Mo<sub>4</sub>S<sub>6</sub>TeSe, two-dimensional crystal
functional: Stillinger-Weber (force field)
energy of mixing from Mo2S3Se and Mo2S3Te as such sheets: 0.682 meV/atom